First-principles data

Ca4YS5 (I4/mmm) by r2SCAN → states at the Fermi level 0.15 per eV per atom
Bi₃Gd₅ (Pnma, No. 62) by r²SCAN+rVV10 → states at the Fermi level 0.32 per eV per atom